Task: estimate the r²SCAN result for the cubic Cu (110) surface [Fm-3m] (topmost Cu site, optimized 1×1 slab, 16.4 Å thick, cut between layers with spacing d = 1.26 Å).
Answer: outward displacement from the bulk site -0.10 Å, lateral displacement from the bulk site 0.00 Å, Bader charge 0.00 e and shortest Cu-Cu distance 2.446 Å